Simulation summary

compound  space group  theory  remark  result
Ag7CuCr8Zr8S32  Fmm2  DFT (r2SCAN)  -  net magnetization 0.00 μB per atom
Ni5GaAl2  I4/mmm  DFT (r2SCAN)  -  shear modulus 48 GPa; Young modulus 133 GPa
Zr2RuAl3(21-30)  P63/mmc  DFT (r2SCAN)  -  surface energy 1.90 J m-2
Cu3ScSe3  R-3  DFT (r2SCAN)  -  shear modulus 33 GPa; Young modulus 86 GPa
ordered In0.875Al0.125As  F-43m  a search for surface states (r²SCAN)  -  calculated intrusion of empty surface bands into the bulk gap 0.00 eV; calculated intrusion of filled surface bands into the bulk gap 0.00 eV; calculated combined extension of occupied and unoccupied surface states into the gap 0.00 eV
Mg4As2S(100)  I-42d  DFT (r2SCAN)  -  VBM depth below vacuum 5.19 eV
Ga11AlSi36C36N12  Cm  DFT (r2SCAN)  -  volume per atom 10.5 Å³/atom
Cs5AsS4Cl2  Amm2  HSEsol  -  E_f -1.34 eV per atom
ZrSe5  Cmcm  r²SCAN+rVV10  -  shear modulus 14 GPa; Young modulus 36 GPa
La3Ga5SnO14  P321  DFT (r2SCAN)  -  E_f -2.65 eV per atom
FeSbSe  P21/c  a search for surface states (r²SCAN)  may differ on a face or cut of like energy  calculated Eg(surface, semilocal) 0.22 eV
Mn3Ni20P6  Fm-3m  DFT (r2SCAN)  -  calculated density 7.70 g/cm³; energy relative to the most stable decomposition products -7 meV atom⁻¹; cohesive energy 4.68 eV per atom; electronic density of states at the Fermi level N(EF) 0.23 per eV per atom